Computed values

We ran r2SCAN on IrAlSi (space group Amm2) and found that its heat of formation is -0.66 eV/atom.